Simulation summary

Q: What does DFT-PBEsol give for AuSn3 (Pm-3m)?
A: The E_f is 0.02 eV atom⁻¹.